First-principles data

gaseous W(O)Et4 (name: tetraethyloxotungsten) was studied in ωB97M-V//ωB97X-D3(BJ), where its energy of the optimised, rearranged cation relative to the vertically ionised molecule equals -1.81 eV and its energy change of the anion on relaxation from the neutral geometry equals -1.12 eV.